Calculated properties

Q: What does ωB97M-V/SMD//B3LYP-D4 give for the first transition state in the aqueous oxidation of the Si-As bond of SiF3-AsH2 (a cluster model of arsenic-doped silicon) by H2O2 (3 further explicit waters, etchant at 1 mol/L, multistep oxidation; at this point: Si-O forms and H transfer)?
A: The WBI of the Si–As bond to the leaving group is 0.94, the intrinsic atomic orbital (IAO) charge on the Si center is 1.69 e, the IAO charge on the leaving As is -0.08 e and the Wiberg bond order (WBO) of the forming silicon–oxygen bond is 0.35.

Q: What does r2SCAN give for an Ag atom occupying a Zr lattice site in m-ZrO2?
A: The d_min(Ag–O), q = +1 is 1.98 angstrom and the silver displacement from the lattice site in the +1 charge state is 0.62 angstrom.

Q: What does LAK on r2SCAN geometries give for an In atom (bonded to 6 O; 3.59 Å from the defect) at an O vacancy holding two H (charge 0; as two H on metals; the missing O was bonded to 2 In and 1 Ga; nearest metals In at 1.8 Å, In at 2.1 Å, Ga at 2.9 Å, In at 3.2 Å and In at 3.5 Å) in amorphous 10:1:1 indium-gallium-zinc oxide (remark: such values missed their lab check, which had only other elements; a learned potential made the glass)?
A: The ¹¹⁵In NQCC (C_Q) is 148 MHz.

Q: What does r2SCAN with a full core hole give for an O atom (neighbours In at 2.06 Å (which has 4 O), In at 2.07 Å (4 O), In at 2.17 Å (6 O); 2.48 Å from the defect) at an O vacancy (charge +2; the missing O was bonded to 3 In; nearest metals In at 2.1 Å, In at 2.2 Å, In at 2.4 Å, Ga at 3.2 Å and In at 3.3 Å) in amorphous form of InGaZnO4 (1 eV smearing, energy calibration from the experimental ZnO peak position) (remark: such values missed their lab check; a learned potential made the glass)?
A: The leading-edge position of the O K-edge XAS at σ_abs = 0.25 Mb is 531.19 eV, the O K-edge XAS intensity-weighted average energy (IWAE, 528–548 eV) is 538.00 eV, the energy position of peak 1 of 2 in the O K-edge X-ray absorption near-edge structure is 532.4 eV and the hν at the 2nd of 2 O K-edge absorption maxima is 535.9 eV.

Task: estimate the r2SCAN+rVV10 result for tetragonal (P42/nmc) HfO2 with Mg on 3.12% of the cation sites and Ta on 6.25% of the cation sites (stress-free, one quasi-random Hf29Ta2MgO64 cell) (remark: the tetragonal cell is distorted, and is tetragonal only on average; the cell is held, and may deform if free).
Answer: mean Born effective charge on Ta atoms 6.16 e, mean Born effective charge on Hf atoms 5.26 e, mean Born effective charge on Mg atoms 2.29 e and mean Born effective charge on O atoms -2.61 e

Q: What does G0W0@ωB97X-D3(BJ)//ωB97X-D3(BJ) give for gaseous TMCTS (name: 2,4,6,8-tetramethylcyclotetrasiloxane)?
A: The binding energy of occupied level 1 counted down from the HOMO, degenerate levels counted once is 10.7 eV, the binding energy of occupied level 2 counted down from the HOMO, degenerate levels counted once is 11.0 eV, the binding energy of occupied level 3 counted down from the HOMO, degenerate levels counted once is 11.5 eV, the binding energy of occupied level 4 counted down from the HOMO, degenerate levels counted once is 11.8 eV, the binding energy of occupied level 5 counted down from the HOMO, degenerate levels counted once is 12.2 eV and the binding energy of occupied level 6 counted down from the HOMO, degenerate levels counted once is 12.6 eV.

Task: estimate the rev-vdW-DF2//r2SCAN+rVV10 result for the reaction 1/2 Br2(g) → Br(surface) on initially bare Nb(110), after adsorbing 3.3 Br per nm² (0.92 nm² cell) (remark: r2SCAN+rVV10 missed its lab check).
Answer: mean energy change of the reaction on going from zero to this coverage -3.22 eV and mean reaction energy between 1.1 nm⁻² and this coverage -3.23 eV

Task: estimate the r2SCAN result for a Ga atom (bonded to 4 O at 1.82 to 1.89 Å) in amorphous Ga-Zn oxide (Ga:Zn = 5:1) (defect-free, quenched sample 6) (remark: such values missed their lab check; a learned potential made the glass; the sign means little, as η is near 1).
Answer: ⁷¹Ga C_Q -14.1 MHz and quadrupolar asymmetry parameter ηQ 0.92

Task: estimate the HSE06 on r2SCAN geometries result for an O atom (bonded to 1 In and 2 Ga; 2.71 Å from the defect) at an O vacancy holding one H (charge -1; as H on metal; the missing O was bonded to 1 In and 2 Ga; nearest metals In at 1.5 Å, Ga at 2.1 Å, Ga at 2.1 Å, In at 3.2 Å and Ga at 3.4 Å) in amorphous In-Ga oxide (In:Ga = 2:1) (remark: such values missed their lab check; a learned potential made the glass; the structure isn't a minimum in HSE06; it may ionize in a larger cell; metals trap two of the electrons, and in HSE06 such forms are almost never as stable as charge +1).
Answer: ¹⁷O quadrupolar coupling constant C_Q -4.57 MHz

Task: estimate the RPA@PBEsol//r2SCAN+rVV10 result for the reaction HF(g) → HF(surface, split or whole) on Si0.5Ge0.5(100)-p(2×2) buckled dimers + 6.5 HF/nm² (adsorbed on the bare surface) (surface unit cell of 1.23 nm²) (remark: r2SCAN+rVV10 missed its lab check on metals; a rebuilt layer, which a real surface needn't reach; one random arrangement of the alloy).
Answer: mean energy change of the reaction on going from zero to this coverage -2.04 eV

Q: What does rev-vdW-DF2 on r2SCAN+rVV10 geometries give for the reaction B-O + CH3OH → B-OCH3 + H-O of one molecule with one B-O bond in borophosphosilicate glass (BPSG) with 3 B and 2 P atoms per 14 Si atoms (Si28B6P4O75 cell) (for cleavage of one typical 1.36 Å bond between the B under attack (bound to 3 O) and the departing O (bound to 1 B and 1 Si, bond angle 124°)) (remark: the same calculation in r2SCAN+rVV10 missed its lab check on reaction energies; the glass is a bond-switching model)?
A: The ΔEr with respect to the isolated gas molecule and the empty glass host (exothermic if < 0) is 0.10 eV.

Q: What does PBEsol on HSE06 geometries give for Nb at a substitutional site in Ge (at the measured lattice, charge -1, spin 1, about Td symmetry, nucleus: Ge with 4 Ge at 2.44 to 2.45 Å, 4.04 Å from the atom with the most spin, mean of 12 alike)?
A: The spin-up minus spin-down electron count in the atom's Voronoi cell is 0.015 electrons.